Calculated properties

PBEsol predicts that substitutional Pt on the Si site (Pt_Si) in tetragonal Zn2SiO4 (space group I-42d) (substitution level 1/4) has a total magnetic moment per cell of 1.999 μB and a maximum spin magnetic moment on a single atom of 0.890 μB.